When MgNiF$_5$ in C2/c is calculated with r2SCAN+U, the electron DOS mass m$_{de}$ is 4.2 mₑ, the conduction band effective density of states N$_c$ at 300 K is 2.2e+20 per cm³, the energy offset of the next same-spin conduction band is 1.49 eV, the hole effective mass is 4.6 mₑ, the m$_{dh}$* is 5.0 mₑ and the N$_v$ at 300 K is 2.8e+20 per cm³.